First-principles data

Task: estimate the GFN1-xTB (tight binding) result for In4PAs3 [I-42m].
Answer: lowest optical phonon at the zone centre (negative if imaginary) 18.68 cm⁻¹